First-principles data

Al2O3(11−20) (corundum structure) covered by Cd(0001)
functional: r²SCAN+rVV10
interface spacing: 2.44 Å

Zr-terminated SrZrO3(101) (orthorhombic perovskite structure) covered by Pd(111)
functional: r²SCAN+rVV10
interface spacing: 2.14 Å

SnO(001) (litharge structure) covered by Cr(110)
functional: r²SCAN+rVV10
interface spacing: 2.43 Å

SrO(110) (rock salt structure) covered by Cu3Au(111)
functional: r²SCAN+rVV10
interface spacing: 2.52 Å

Sr-terminated SrSnO3(010) (orthorhombic perovskite structure) covered by Cu(111)
functional: r²SCAN+rVV10
interface spacing: 2.42 Å

Mg(0001) on Ni2Si(101) (Co2Si structure)
functional: r²SCAN+rVV10
interface spacing: 1.87 Å

LaAlO3(11−20) (rhombohedral perovskite structure) covered by Cu(111)
functional: r²SCAN+rVV10
interface spacing: 2.00 Å

TaN(110) (rock salt structure) covered by TiN(001)
functional: r²SCAN+rVV10
interface spacing: 2.03 Å

Al(001) on LiF(001) (rock salt structure)
functional: r²SCAN+rVV10
interface spacing: 2.46 Å

Co(0001) on ZnWO4(010) (wolframite structure)
functional: r²SCAN+rVV10
interface spacing: 1.91 Å

GaN(10−10) (wurtzite structure) covered by In(101)
functional: r²SCAN+rVV10
interface spacing: 2.29 Å

LaScO3(001) (orthorhombic perovskite structure) covered by Sr(111)
functional: r²SCAN+rVV10
interface spacing: 1.89 Å

Sr-terminated SrHfO3(010) (orthorhombic perovskite structure) covered by K(110)
functional: r²SCAN+rVV10
interface spacing: 2.75 Å

Mg(0001) on AlN(10−10) (wurtzite structure)
functional: r²SCAN+rVV10
interface spacing: 2.34 Å

SiC(110) (zinc blende structure) covered by K(110)
functional: r²SCAN+rVV10
interface spacing: 2.26 Å

ZrO2(111) (baddeleyite structure) covered by Na(110)
functional: r²SCAN+rVV10
interface spacing: 1.90 Å

Ir(001) on CoSi(001) (FeSi structure)
functional: r²SCAN+rVV10
interface spacing: 1.67 Å

AlN(11−20) (wurtzite structure) covered by Al3Sc(111)
functional: r²SCAN+rVV10
interface spacing: 2.19 Å

CaMoO4(001) (scheelite structure) covered by In(101)
functional: r²SCAN+rVV10
interface spacing: 2.75 Å

Hf-terminated SrHfO3(010) (orthorhombic perovskite structure) covered by Zr(0001)
functional: r²SCAN+rVV10
interface spacing: 1.51 Å

Ir(111) on Ga2O3(0001) (corundum structure)
functional: r²SCAN+rVV10
interface spacing: 2.18 Å

LiCl(001) (rock salt structure) covered by Ni(001)
functional: r²SCAN+rVV10
interface spacing: 2.35 Å

Al3Sc(111) on SnO2(101) (rutile structure)
functional: r²SCAN+rVV10
interface spacing: 1.01 Å

V(110) on AlF3(11−20) (rhombohedral trifluoride structure)
functional: r²SCAN+rVV10
interface spacing: 1.56 Å

MgO(001) (rock salt structure) covered by TiN(001)
functional: r²SCAN+rVV10
interface spacing: 2.96 Å

YVO4(110) (zircon structure) covered by Ga(010)
functional: r²SCAN+rVV10
interface spacing: 1.54 Å

InTaO4(010) (wolframite structure) covered by Os(0001)
functional: r²SCAN+rVV10
interface spacing: 1.99 Å

Os(0001) on CaWO4(001) (scheelite structure)
functional: r²SCAN+rVV10
interface spacing: 2.07 Å

WSi2(001) (molybdenum disilicide structure) covered by Pt(001)
functional: r²SCAN+rVV10
interface spacing: 1.63 Å

Cu(001) on TiC(110) (rock salt structure)
functional: r²SCAN+rVV10
interface spacing: 1.53 Å

CoAl(110) on Zr-ended SrZrO3(101) (orthorhombic perovskite structure)
functional: r²SCAN+rVV10
interface spacing: 1.34 Å

TiSi2(010) (C54 structure) covered by W(110)
functional: r²SCAN+rVV10
interface spacing: 1.82 Å